Calculated properties

formula & system & theory & remark & result \\
\hline
Si$_{2}$N$_{2}$O & struck O lattice atom, sinoite structure, axes c < b < a, bonded to 2 Si, 200-atom cell at 0 K, kicked about 3° off [001], 79° from pointing at a bonded neighbour, on a line that passes 0.2 Å from the O atom 4.8 Å ahead & r2SCAN molecular dynamics & not checked against measurements & energy stored in the relaxed damage (after a recoil of 17.2 eV) 8.60 eV \\
InGaZnO$_{4}$ (indium gallium zinc oxide) & struck O lattice atom, layered, Ga/Zn-ordered structure, axes b < a < c, bonded to 2 Ga and 2 Zn, 182-atom cell at 0 K, kicked along [0.54 1 0.46], 52° from pointing at a bonded neighbour, on a line that passes 1.1 Å from the In atom 4.6 Å ahead, one trajectory after a recoil of 14.3 eV & PBEsol on r2SCAN geometries & not checked against measurements & energy stored in the relaxed damage 5.09 eV \\